DFT results

cubic TaKO3, Pt_Ta center, substitution level 1/7 by PBEsol -> calculated largest energy gap near the Fermi level 2.449 eV, calculated energy gap between occupied and unoccupied states 0.000 eV [measured: TaKO3 (Pm-3m): band gap 3.6 eV (n-type)]